When an H atom (of a hydroxyl; nearest O at 0.983 and 1.79 Å; its O has In at 2.06 Å (which has 6 O), In at 2.42 Å (5 O)) at interstitial H (charge +1; as a hydroxyl; nearest metals Ga at 2.4 Å, In at 2.6 Å, Zn at 2.9 Å, In at 3.1 Å and In at 3.2 Å) in amorphous In-Ga-Zn-O (In:Ga:Zn = 5:1:6) is calculated with HSE06 on r2SCAN geometries (remark: such values missed their lab check, which had only other elements; a learned potential made the glass), the ²H quadrupole coupling constant C_Q is 0.236 MHz and the asymmetry parameter η of the electric field gradient tensor is 0.08.
When an H atom (neighbours In at 1.73 Å (which has 5 O); nearest O at 2.46 and 2.49 Å) at interstitial H (charge -1; as H on metal; nearest metals In at 1.7 Å, Ga at 2.4 Å, Ga at 2.9 Å, In at 2.9 Å and In at 3.2 Å) in amorphous In-Ga-Zn-O (In:Ga:Zn = 3:1:1) is calculated with r²SCAN (remark: such values missed their lab check, which had only other elements; a learned potential made the glass; usually not the lowest form at this charge), the ²H quadrupole coupling constant C_Q is 0.063 MHz and the asymmetry parameter η of the electric field gradient tensor is 0.06.
We ran r²SCAN on an H atom (of a hydroxyl; nearest O at 0.981 and 2.00 Å; its O has Ga at 1.88 Å (which has 4 O), Ga at 1.92 Å (5 O)) at interstitial H (charge +1; as a hydroxyl; nearest metals Ga at 2.4 Å, Ga at 2.6 Å, Ga at 2.8 Å, In at 3.1 Å and Zn at 3.1 Å) in amorphous In-Ga-Zn-O (In:Ga:Zn = 2:1:1) (remark: such values missed their lab check, which had only other elements; a learned potential made the glass) and found that its ²H quadrupole coupling constant C_Q is 0.246 MHz and its asymmetry parameter η of the electric field gradient tensor is 0.09.
When an H atom (neighbours In at 1.84 Å (which has 5 O), In at 2.31 Å (6 O); nearest O at 2.32 and 2.36 Å) at interstitial H (charge -1; as H on metal; nearest metals In at 1.8 Å, In at 2.3 Å, Ga at 2.4 Å, Ga at 2.6 Å and Ga at 2.9 Å) in amorphous In-Ga oxide (In:Ga = 3:1) is calculated with r²SCAN (remark: such values missed their lab check, which had only other elements; a learned potential made the glass; it may ionize in a larger cell; usually not the lowest form at this charge), the ²H quadrupole coupling constant C_Q is 0.040 MHz and the asymmetry parameter η of the electric field gradient tensor is 0.40.
We ran LAK on r2SCAN geometries on an H atom (of a hydroxyl; nearest O at 0.983 and 1.80 Å; its O has Zn at 1.95 Å (which has 5 O), In at 2.10 Å (6 O)) at interstitial H (charge +1; as a hydroxyl; nearest metals Zn at 2.3 Å, In at 2.6 Å, Ga at 2.8 Å, Zn at 2.9 Å and Ga at 2.9 Å) in amorphous In-Ga-Zn-O (In:Ga:Zn = 1:3:2) (remark: such values missed their lab check, which had only other elements; a learned potential made the glass; includes a lasting rearrangement of the glass) and found that its ²H quadrupole coupling constant C_Q is 0.235 MHz and its asymmetry parameter η of the electric field gradient tensor is 0.09.
When an H atom (neighbours In at 1.82 Å (which has 4 O), Zn at 1.98 Å (5 O); nearest O at 2.65 and 2.67 Å) at interstitial H (charge -1; as H on metal; nearest metals In at 1.8 Å, Zn at 2.0 Å, Ga at 2.7 Å, In at 2.8 Å and Zn at 2.9 Å) in amorphous In-Ga-Zn-O (In:Ga:Zn = 3:1:2) is calculated with r²SCAN (remark: such values missed their lab check, which had only other elements; a learned potential made the glass; usually not the lowest form at this charge; includes a lasting rearrangement of the glass), the ²H quadrupole coupling constant C_Q is 0.040 MHz and the asymmetry parameter η of the electric field gradient tensor is 0.34.
We ran HSE06 on r2SCAN geometries on an H atom (of a hydroxyl; nearest O at 0.998 and 1.75 Å; its O has Ga at 1.97 Å (which has 4 O), Ga at 1.98 Å (5 O), In at 2.42 Å (6 O)) at interstitial H (charge -1; as a hydroxyl; nearest metals Ga at 2.3 Å, Ga at 2.5 Å, Ga at 2.5 Å, Ga at 2.6 Å and In at 3.0 Å) in amorphous indium gallium oxide with an atomic In:Ga ratio of 1:2 (remark: such values missed their lab check, which had only other elements; a learned potential made the glass; metals trap two of the electrons, and in HSE06 such forms are almost never as stable as charge +1; includes a lasting rearrangement of the glass) and found that its ²H quadrupole coupling constant C_Q is 0.199 MHz and its asymmetry parameter η of the electric field gradient tensor is 0.08.
When an H atom (neighbours Zn at 1.62 Å (which has 3 O), Zn at 1.87 Å (4 O), In at 2.32 Å (4 O); nearest O at 2.47 and 2.60 Å) at an O vacancy holding one H (charge -1; as H on metal; the missing O was bonded to 2 In and 1 Zn; nearest metals Zn at 1.9 Å, In at 2.1 Å, In at 2.2 Å, Zn at 2.6 Å and Zn at 2.9 Å) in amorphous indium zinc oxide with an atomic In:Zn ratio of 1:3 is calculated with r²SCAN (remark: such values missed their lab check, which had only other elements; a learned potential made the glass; it may ionize in a larger cell; metals trap two of the electrons, and in HSE06 such forms are almost never as stable as charge +1), the ²H quadrupole coupling constant C_Q is 0.061 MHz and the asymmetry parameter η of the electric field gradient tensor is 0.32.
We ran LAK on r2SCAN geometries on an H atom (of a hydroxyl; nearest O at 1.015 and 1.61 Å; its O has Ga at 1.88 Å (which has 4 O), Ga at 1.88 Å (4 O)) at interstitial H (charge +1; as a hydroxyl; nearest metals Ga at 2.4 Å, Ga at 2.6 Å, Zn at 2.6 Å, Ga at 2.6 Å and Zn at 3.2 Å) in amorphous gallium zinc oxide with an atomic Ga:Zn ratio of 2:1 (remark: such values missed their lab check, which had only other elements; a learned potential made the glass) and found that its ²H quadrupole coupling constant C_Q is 0.159 MHz and its asymmetry parameter η of the electric field gradient tensor is 0.12.
When an H atom (neighbours Zn at 1.64 Å (which has 3 O), Ga at 1.72 Å (4 O); nearest O at 2.50 and 2.55 Å) at an O vacancy holding one H (charge +1; as H on metal; the missing O was bonded to 1 In, 1 Ga and 1 Zn; nearest metals Ga at 1.8 Å, Zn at 1.9 Å, In at 2.3 Å, Ga at 3.2 Å and Ga at 3.5 Å) in amorphous In-Ga-Zn oxide (In:Ga:Zn = 3:2:1) is calculated with LAK on r2SCAN geometries (remark: such values missed their lab check, which had only other elements; a learned potential made the glass), the ²H quadrupole coupling constant C_Q is 0.086 MHz and the asymmetry parameter η of the electric field gradient tensor is 0.10.
We ran r²SCAN on an H atom (of a hydroxyl; nearest O at 0.969 and 2.32 Å; its O has Ga at 2.08 Å (which has 6 O), In at 2.11 Å (5 O), In at 2.46 Å (5 O)) at interstitial H (charge -1; as a hydroxyl; nearest metals In at 2.4 Å, Ga at 2.5 Å, Ga at 2.7 Å, In at 2.8 Å and In at 2.8 Å) in amorphous In-Ga-Zn-O (In:Ga:Zn = 1:4:1) (remark: such values missed their lab check, which had only other elements; a learned potential made the glass; metals trap two of the electrons, and in HSE06 such forms are almost never as stable as charge +1; includes a lasting rearrangement of the glass) and found that its ²H quadrupole coupling constant C_Q is 0.287 MHz and its asymmetry parameter η of the electric field gradient tensor is 0.05.
When an H atom (neighbours Ga at 1.66 Å (which has 3 O), Ga at 1.77 Å (3 O); nearest O at 2.55 and 2.65 Å) at an O vacancy holding one H (charge +1; as H on metal; the missing O was bonded to 3 Ga and 1 Zn; nearest metals Ga at 1.7 Å, Ga at 2.1 Å, Ga at 2.3 Å, Zn at 2.8 Å and Ga at 3.5 Å) in amorphous gallium zinc oxide with an atomic Ga:Zn ratio of 5:1 is calculated with HSE06 on r2SCAN geometries (remark: such values missed their lab check, which had only other elements; a learned potential made the glass), the ²H quadrupole coupling constant C_Q is 0.073 MHz and the asymmetry parameter η of the electric field gradient tensor is 0.33.
When an H atom (neighbours Zn at 1.73 Å (which has 4 O), Zn at 1.94 Å (4 O), In at 2.27 Å (5 O); nearest O at 2.54 and 2.55 Å) at interstitial H (charge -1; as H on metal; nearest metals Zn at 1.7 Å, Zn at 1.9 Å, In at 2.3 Å, Ga at 2.4 Å and Zn at 3.1 Å) in amorphous In-Ga-Zn-O (In:Ga:Zn = 5:1:3) is calculated with HSE06 on r2SCAN geometries (remark: such values missed their lab check, which had only other elements; a learned potential made the glass; usually not the lowest form at this charge; the sign means little, as η is near 1), the ²H quadrupole coupling constant C_Q is 0.028 MHz and the asymmetry parameter η of the electric field gradient tensor is 0.97.
When an H atom (of a hydroxyl; nearest O at 0.982 and 1.83 Å; its O has In at 2.10 Å (which has 6 O), In at 2.12 Å (6 O)) at interstitial H (charge +1; as a hydroxyl; nearest metals In at 2.5 Å, In at 2.5 Å, In at 2.6 Å, In at 2.9 Å and Ga at 3.0 Å) in amorphous indium gallium oxide with an atomic In:Ga ratio of 2:1 is calculated with HSE06 on r2SCAN geometries (remark: such values missed their lab check, which had only other elements; a learned potential made the glass), the ²H quadrupole coupling constant C_Q is 0.238 MHz and the asymmetry parameter η of the electric field gradient tensor is 0.08.
When an H atom (neighbours Zn at 1.75 Å (which has 3 O), In at 2.03 Å (4 O); nearest O at 2.79 and 2.82 Å) at an O vacancy holding one H (charge +1; as H on metal; the missing O was bonded to 2 In and 2 Zn; nearest metals Zn at 2.0 Å, Zn at 2.0 Å, In at 2.2 Å, In at 2.9 Å and Zn at 3.2 Å) in amorphous indium zinc oxide with an atomic In:Zn ratio of 1:5 is calculated with r²SCAN (remark: such values missed their lab check, which had only other elements; a learned potential made the glass), the ²H quadrupole coupling constant C_Q is 0.038 MHz and the asymmetry parameter η of the electric field gradient tensor is 0.50.
We ran r²SCAN on an H atom (of a hydroxyl; nearest O at 0.974 and 1.99 Å; its O has Ga at 2.00 Å (which has 5 O), Zn at 2.04 Å (4 O), In at 2.35 Å (6 O)) at interstitial H (charge +1; as a hydroxyl; nearest metals Ga at 2.4 Å, In at 2.5 Å, Zn at 2.6 Å, Zn at 2.7 Å and In at 3.2 Å) in amorphous In-Ga-Zn-O (In:Ga:Zn = 2:1:3) (remark: such values missed their lab check, which had only other elements; a learned potential made the glass; includes a lasting rearrangement of the glass) and found that its ²H quadrupole coupling constant C_Q is 0.272 MHz and its asymmetry parameter η of the electric field gradient tensor is 0.04.
When an H atom (neighbours Zn at 1.54 Å (which has 3 O), Zn at 2.02 Å (4 O); nearest O at 2.48 and 2.58 Å) at interstitial H (charge -1; as H on metal; nearest metals Zn at 1.5 Å, Zn at 2.0 Å, Zn at 2.7 Å, Zn at 2.8 Å and Zn at 3.0 Å) in amorphous Ga-Zn oxide (Ga:Zn = 1:5) is calculated with LAK on r2SCAN geometries (remark: such values missed their lab check, which had only other elements; a learned potential made the glass; usually not the lowest form at this charge), the ²H quadrupole coupling constant C_Q is 0.084 MHz and the asymmetry parameter η of the electric field gradient tensor is 0.01.
When an H atom (neighbours Ga at 1.63 Å (which has 4 O), Ga at 1.78 Å (4 O); nearest O at 2.38 and 2.41 Å) at interstitial H (charge -1; as H on metal; nearest metals Ga at 1.6 Å, Ga at 1.8 Å, Ga at 2.8 Å, Ga at 2.9 Å and Ga at 3.0 Å) in amorphous Ga2O3 is calculated with r²SCAN (remark: such values missed their lab check, which had only other elements; a learned potential made the glass; usually not the lowest form at this charge), the ²H quadrupole coupling constant C_Q is 0.069 MHz and the asymmetry parameter η of the electric field gradient tensor is 0.36.
We ran HSE06 on r2SCAN geometries on an H atom (of a hydroxyl; nearest O at 0.964 and 2.30 Å; its O has Ga at 1.97 Å (which has 5 O), Ga at 2.09 Å (5 O), Ga at 2.25 Å (5 O)) at interstitial H (charge -1; as a hydroxyl; nearest metals Ga at 2.6 Å, Ga at 2.6 Å, Ga at 2.8 Å, Ga at 2.8 Å and In at 3.0 Å) in amorphous indium gallium oxide with an atomic In:Ga ratio of 1:5 (remark: such values missed their lab check, which had only other elements; a learned potential made the glass; the structure isn't a minimum in HSE06; metals trap two of the electrons, and in HSE06 such forms are almost never as stable as charge +1; includes a lasting rearrangement of the glass) and found that its ²H quadrupole coupling constant C_Q is 0.300 MHz and its asymmetry parameter η of the electric field gradient tensor is 0.03.
We ran r²SCAN on an H atom (neighbours Zn at 1.62 Å (which has 3 O), In at 2.14 Å (6 O); nearest O at 2.55 and 2.73 Å) at an O vacancy holding one H (charge -1; as H on metal; the missing O was bonded to 3 In and 1 Zn; nearest metals In at 1.9 Å, Zn at 2.2 Å, In at 2.3 Å, In at 2.5 Å and Ga at 3.2 Å) in amorphous In-Ga-Zn-O (In:Ga:Zn = 4:1:1) (remark: such values missed their lab check, which had only other elements; a learned potential made the glass; it may ionize in a larger cell; metals trap two of the electrons, and in HSE06 such forms are almost never as stable as charge +1) and found that its ²H quadrupole coupling constant C_Q is 0.049 MHz and its asymmetry parameter η of the electric field gradient tensor is 0.37.
When an H atom (of a hydroxyl; nearest O at 1.017 and 1.53 Å; its O has In at 2.08 Å (which has 3 O), In at 2.21 Å (6 O), In at 2.43 Å (5 O)) at interstitial H (charge -1; as a hydroxyl; nearest metals In at 2.6 Å, In at 2.6 Å, In at 2.7 Å, In at 2.8 Å and In at 3.1 Å) in amorphous In-Ga-Zn-O (In:Ga:Zn = 10:1:1) is calculated with r²SCAN (remark: such values missed their lab check, which had only other elements; a learned potential made the glass; it may ionize in a larger cell; metals trap two of the electrons, and in HSE06 such forms are almost never as stable as charge +1), the ²H quadrupole coupling constant C_Q is 0.155 MHz and the asymmetry parameter η of the electric field gradient tensor is 0.07.
When an H atom (neighbours In at 1.86 Å (which has 5 O), Zn at 2.21 Å (4 O); nearest O at 2.61 and 2.83 Å) at an O vacancy holding two H (charge +2; as one H on metal and a hydroxyl; the missing O was bonded to 2 In and 2 Zn; nearest metals Zn at 2.2 Å, In at 2.2 Å, Zn at 2.3 Å, In at 2.6 Å and In at 2.9 Å) in amorphous In-Zn oxide (In:Zn = 2:1) is calculated with LAK on r2SCAN geometries (remark: such values missed their lab check, which had only other elements; a learned potential made the glass; includes a lasting rearrangement of the glass), the ²H quadrupole coupling constant C_Q is 0.041 MHz and the asymmetry parameter η of the electric field gradient tensor is 0.03.
When an H atom (of a hydroxyl; nearest O at 1.001 and 1.60 Å; its O has Zn at 2.01 Å (which has 3 O), In at 2.17 Å (5 O)) at an O vacancy holding two H (charge +2; as one H on metal and a hydroxyl; the missing O was bonded to 3 In and 1 Zn; nearest metals Zn at 1.8 Å, In at 2.2 Å, In at 2.3 Å, In at 2.8 Å and In at 3.0 Å) in amorphous In-Zn oxide (In:Zn = 1:1) is calculated with HSE06 on r2SCAN geometries (remark: such values missed their lab check, which had only other elements; a learned potential made the glass), the ²H quadrupole coupling constant C_Q is 0.189 MHz and the asymmetry parameter η of the electric field gradient tensor is 0.07.
We ran LAK on r2SCAN geometries on an H atom (neighbours Zn at 1.70 Å (which has 3 O), In at 1.90 Å (5 O), In at 2.26 Å (5 O); nearest O at 2.35 and 2.39 Å) at interstitial H (charge -1; as H on metal; nearest metals Zn at 1.7 Å, In at 1.9 Å, In at 2.3 Å, In at 3.1 Å and In at 3.4 Å) in amorphous indium zinc oxide with an atomic In:Zn ratio of 5:1 (remark: such values missed their lab check, which had only other elements; a learned potential made the glass; usually not the lowest form at this charge) and found that its ²H quadrupole coupling constant C_Q is -0.046 MHz and its asymmetry parameter η of the electric field gradient tensor is 0.81.
When an H atom (neighbours Ga at 1.58 Å (which has 4 O), Zn at 1.89 Å (3 O); nearest O at 2.76 and 2.77 Å; H at 2.05 Å) at an O vacancy holding two H (charge 0; as two H on metals; the missing O was bonded to 1 In, 1 Ga and 1 Zn; nearest metals Zn at 1.8 Å, Ga at 2.1 Å, In at 2.6 Å, Ga at 3.1 Å and Ga at 3.2 Å) in amorphous In-Ga-Zn oxide (In:Ga:Zn = 1:2:1) is calculated with HSE06 on r2SCAN geometries (remark: such values missed their lab check, which had only other elements; a learned potential made the glass), the ²H quadrupole coupling constant C_Q is 0.082 MHz and the asymmetry parameter η of the electric field gradient tensor is 0.18.
We ran LAK on r2SCAN geometries on an H atom (of a hydroxyl; nearest O at 0.972 and 2.21 Å; its O has Ga at 2.01 Å (which has 5 O), In at 2.18 Å (6 O), In at 2.38 Å (6 O)) at interstitial H (charge +1; as a hydroxyl; nearest metals Ga at 2.5 Å, In at 2.6 Å, In at 2.8 Å, In at 2.8 Å and In at 3.1 Å) in amorphous In-Ga-Zn-O (In:Ga:Zn = 2:3:1) (remark: such values missed their lab check, which had only other elements; a learned potential made the glass) and found that its ²H quadrupole coupling constant C_Q is 0.276 MHz and its asymmetry parameter η of the electric field gradient tensor is 0.09.
We ran r²SCAN on an H atom (of a hydroxyl; nearest O at 0.967 and 2.62 Å; its O has Ga at 2.05 Å (which has 3 O), Zn at 2.08 Å (4 O), Ga at 2.15 Å (5 O)) at interstitial H (charge -1; as a hydroxyl; nearest metals Ga at 2.5 Å, Ga at 2.6 Å, Zn at 2.6 Å, Zn at 2.9 Å and Zn at 3.4 Å) in amorphous gallium zinc oxide with an atomic Ga:Zn ratio of 1:1 (remark: such values missed their lab check, which had only other elements; a learned potential made the glass; metals trap two of the electrons; includes a lasting rearrangement of the glass) and found that its ²H quadrupole coupling constant C_Q is 0.297 MHz and its asymmetry parameter η of the electric field gradient tensor is 0.03.
When an H atom (neighbours Zn at 1.70 Å (which has 3 O), Zn at 1.71 Å (3 O); nearest O at 2.62 and 2.65 Å) at an O vacancy with one H 2.3 Å away (charge -1; as H on metal; the missing O was bonded to 2 In and 1 Zn; the metals nearest to the vacant site are In at 1.6 Å, In at 1.8 Å, Zn at 2.3 Å, Zn at 2.8 Å and Zn at 3.3 Å) in amorphous In-Ga-Zn-O (In:Ga:Zn = 2:1:2) is calculated with LAK on r2SCAN geometries (remark: such values missed their lab check, which had only other elements; a learned potential made the glass; metals trap two of the electrons, and in HSE06 such forms are almost never as stable as charge +1), the ²H quadrupole coupling constant C_Q is 0.052 MHz and the asymmetry parameter η of the electric field gradient tensor is 0.59.
We ran LAK on r2SCAN geometries on an H atom (neighbours Zn at 1.65 Å (which has 3 O), Ga at 1.80 Å (4 O); nearest O at 2.48 and 2.53 Å) at an O vacancy with one H 4.0 Å away (charge +1; as H on metal; the missing O was bonded to 1 In and 2 Zn; the metals nearest to the vacant site are Zn at 1.8 Å, In at 2.2 Å, Zn at 2.3 Å, In at 2.8 Å and Ga at 3.1 Å) in amorphous InGaZnO₄ cooled from the melt at 270 K/ps (remark: such values missed their lab check, which had only other elements; a learned potential made the glass; includes a lasting rearrangement of the glass) and found that its ²H quadrupole coupling constant C_Q is 0.072 MHz and its asymmetry parameter η of the electric field gradient tensor is 0.15.
When an H atom (of a hydroxyl; nearest O at 0.982 and 2.07 Å; its O has Ga at 1.93 Å (which has 4 O), Zn at 2.06 Å (4 O), In at 2.31 Å (6 O)) at interstitial H (charge +1; as a hydroxyl; nearest metals Ga at 2.4 Å, Zn at 2.5 Å, Ga at 2.7 Å, Zn at 2.8 Å and In at 2.9 Å) in amorphous In-Ga-Zn oxide (In:Ga:Zn = 1:1:2) is calculated with r²SCAN (remark: such values missed their lab check, which had only other elements; a learned potential made the glass), the ²H quadrupole coupling constant C_Q is 0.246 MHz and the asymmetry parameter η of the electric field gradient tensor is 0.01.
When an H atom (of a hydroxyl; nearest O at 0.968 and 2.38 Å; its O has In at 2.22 Å (which has 6 O), In at 2.23 Å (6 O)) at interstitial H (charge -1; as a hydroxyl; nearest metals In at 2.5 Å, In at 2.6 Å, In at 2.8 Å, In at 2.9 Å and In at 3.3 Å) in amorphous In-Zn oxide (In:Zn = 1:2) is calculated with HSE06 on r2SCAN geometries (remark: such values missed their lab check, which had only other elements; a learned potential made the glass; metals trap two of the electrons, and in HSE06 such forms are almost never as stable as charge +1; includes a lasting rearrangement of the glass), the ²H quadrupole coupling constant C_Q is 0.306 MHz and the asymmetry parameter η of the electric field gradient tensor is 0.01.
We ran LAK on r2SCAN geometries on an H atom (of a hydroxyl; nearest O at 1.028 and 1.56 Å; its O has In at 2.20 Å (which has 5 O), In at 2.27 Å (4 O), In at 2.27 Å (6 O)) at interstitial H (charge -1; as a hydroxyl; nearest metals In at 2.5 Å, In at 2.6 Å, In at 2.8 Å, In at 2.9 Å and In at 3.3 Å) in In₂O₃ in the amorphous phase (remark: such values missed their lab check, which had only other elements; a learned potential made the glass; it may ionize in a larger cell; metals trap two of the electrons, and in HSE06 such forms are almost never as stable as charge +1) and found that its ²H quadrupole coupling constant C_Q is 0.140 MHz and its asymmetry parameter η of the electric field gradient tensor is 0.05.